Calculated properties

4H-SiC (P63mc), Au on Si's site, on the 2b site with 4 C neighbours at a mean 1.89 Å / r2SCAN with HSE06 band edges (remark: spin-orbit coupling matters here, and is left out; less sure for a partly filled d or f shell; the host's gap may be too narrow) / transition level above valence band (+2/+1): 0.32 eV / transition level below conduction band (+2/+1): 2.82 eV / transition level above valence band (+1/0): 0.76 eV / transition level below conduction band (+1/0): 2.38 eV / transition level above valence band (0/-1): 1.75 eV / transition level below conduction band (0/-1): 1.39 eV